Computed values

| compound | space group | system | method | remark | result |
|---|---|---|---|---|---|
| SnAgLu | P6̄2m, No. 189 | r2SCAN lattice parameters and atomic positions | HSE06 + Boltzmann transport with a constant mean free path | the same calculation in r2SCAN missed its lab check; so anisotropic that a polycrystal's value can lie far from the mean | ordinary low-field Hall coefficient RH for B ∥ a at 295 K (negative for electrons) -32.1 ×10⁻¹⁰ m³/C; low-field ordinary Hall coefficient RH at 295 K for B ∥ c 56.3 ×10⁻¹⁰ m³/C; ordinary ⟨RH⟩ (295 K, B → 0, orientation average) -2.65 ×10⁻¹⁰ m³/C |
| Li2Pt | P6/mmm | r2SCAN structure | HSE06 + Boltzmann transport with a constant relaxation time | the same calculation in r2SCAN missed its lab check on Hall coefficients for a constant mean free path; the lattice has imaginary phonons at 295 K in one or more functionals; a component's sign depends on the scattering that is assumed; so anisotropic that a polycrystal's value can lie far from the mean | ordinary low-field Hall coefficient RH for B ∥ a at 295 K (negative for electrons) -1.17 ×10⁻¹⁰ m³/C; low-field ordinary Hall coefficient RH at 295 K for B ∥ c 0.425 ×10⁻¹⁰ m³/C; ordinary ⟨RH⟩ (295 K, B → 0, orientation average) -0.637 ×10⁻¹⁰ m³/C |
| CuLaSb₂ | P4/nmm, No. 129 | r2SCAN lattice parameters and atomic positions | PBEsol + Boltzmann transport with a constant mean free path | the same calculation in r2SCAN missed its lab check; without dispersion, so weakly bound layers or chains may lie too far apart; the mean Hall coefficient's sign depends on the scattering that is assumed; so anisotropic that a polycrystal's value can lie far from the mean | ordinary low-field Hall coefficient RH for B ∥ a at 295 K (negative for electrons) 11.9 ×10⁻¹⁰ m³/C; low-field ordinary Hall coefficient RH at 295 K for B ∥ c 5.32 ×10⁻¹⁰ m³/C; ordinary ⟨RH⟩ (295 K, B → 0, orientation average) 9.68 ×10⁻¹⁰ m³/C |
| CsCl-type ZnLa | - | r2SCAN lattice parameters and atomic positions | r²SCAN + spin-orbit coupling + Boltzmann transport with a constant mean free path | the same calculation in r2SCAN missed its lab check; the lattice has imaginary phonons at 295 K in one or more functionals | low-field ordinary Hall constant at 295 K (positive if hole-like) -1.38 ×10⁻¹⁰ m³/C |
| antiperovskite AlY₃C | - | r2SCAN lattice parameters and atomic positions | LAK + Boltzmann transport with a constant mean free path | the same calculation in r2SCAN missed its lab check; its Fermi surface is small, so slight doping could change this greatly | low-field ordinary Hall constant at 295 K (positive if hole-like) -141 ×10⁻¹⁰ m³/C |
| Nb₅Se₄ | I4/m, No. 87 | r2SCAN lattice parameters and atomic positions | HSE06 + Boltzmann transport with a constant mean free path | the same calculation in r2SCAN missed its lab check | ordinary low-field Hall coefficient RH for B ∥ a at 295 K (negative for electrons) -0.075 ×10⁻¹⁰ m³/C; low-field ordinary Hall coefficient RH at 295 K for B ∥ c -7.30 ×10⁻¹⁰ m³/C; ordinary ⟨RH⟩ (295 K, B → 0, orientation average) -2.48 ×10⁻¹⁰ m³/C |
| pentamagnesium digallide | Ibam, No. 72 | crystal structure from r2SCAN, cell edges c, a, b in order of increasing length | r²SCAN + spin-orbit coupling + Boltzmann transport with a constant relaxation time | the same calculation in r2SCAN missed its lab check on Hall coefficients for a constant mean free path; the mean Hall coefficient's sign depends on the scattering that is assumed | ordinary low-field Hall coefficient RH for B ∥ a at 295 K (negative for electrons) -1.16 ×10⁻¹⁰ m³/C; low-field ordinary Hall constant at 295 K for a field applied along the b direction (positive if hole-like) -2.31 ×10⁻¹⁰ m³/C; low-field ordinary Hall coefficient RH at 295 K for B ∥ c 0.823 ×10⁻¹⁰ m³/C; ordinary ⟨RH⟩ (295 K, B → 0, orientation average) -0.884 ×10⁻¹⁰ m³/C |
| Y₅Si₃C | P6₃/mcm, No. 193 | r2SCAN lattice parameters and atomic positions | r²SCAN + spin-orbit coupling + Boltzmann transport with a constant relaxation time | the same calculation in r2SCAN missed its lab check on Hall coefficients for a constant mean free path; so anisotropic that a polycrystal's value can lie far from the mean | ordinary low-field Hall coefficient RH for B ∥ a at 295 K (negative for electrons) 9.81 ×10⁻¹⁰ m³/C; low-field ordinary Hall coefficient RH at 295 K for B ∥ c -34.6 ×10⁻¹⁰ m³/C; ordinary ⟨RH⟩ (295 K, B → 0, orientation average) -5.00 ×10⁻¹⁰ m³/C |
| ZnMgY | P6̄2m, No. 189 | r2SCAN lattice parameters and atomic positions | HSE06 + Boltzmann transport with a constant mean free path | the same calculation in r2SCAN missed its lab check; so anisotropic that a polycrystal's value can lie far from the mean | ordinary low-field Hall coefficient RH for B ∥ a at 295 K (negative for electrons) 0.932 ×10⁻¹⁰ m³/C; low-field ordinary Hall coefficient RH at 295 K for B ∥ c 9.19 ×10⁻¹⁰ m³/C; ordinary ⟨RH⟩ (295 K, B → 0, orientation average) 3.69 ×10⁻¹⁰ m³/C |
| Ni₅La₂B₄ | C2/m, No. 12 | structure optimized with r2SCAN, axes chosen so that a > c > b | PBEsol + Boltzmann transport with a constant mean free path | the same calculation in r2SCAN missed its lab check; so anisotropic that a polycrystal's value can lie far from the mean | ordinary ⟨RH⟩ (295 K, B → 0, orientation average) -0.218 ×10⁻¹⁰ m³/C |
| breithauptite (nickel antimonide) | P6₃/mmc, No. 194 | - | r²SCAN + Boltzmann transport with electron-phonon scattering | this method missed its lab check on Hall coefficients for a constant mean free path | ordinary low-field Hall coefficient RH for B ∥ a at 295 K (negative for electrons) 0.248 ×10⁻¹⁰ m³/C; low-field ordinary Hall coefficient RH at 295 K for B ∥ c -1.55 ×10⁻¹⁰ m³/C; ordinary ⟨RH⟩ (295 K, B → 0, orientation average) -0.353 ×10⁻¹⁰ m³/C; phonon-limited Hall mobility at 295 K from direction-averaged transport coefficients 4.3 cm²/(V s) |
| cubic Laves phase Ni₂Y | - | r2SCAN lattice parameters and atomic positions | r²SCAN + Boltzmann transport with a constant mean free path | this method missed its lab check; the mean Hall coefficient's sign depends on the scattering that is assumed; the bands' parts of the mean Hall coefficient nearly cancel, so unequal scattering could change even its sign | low-field ordinary Hall constant at 295 K (positive if hole-like) -1.54 ×10⁻¹⁰ m³/C |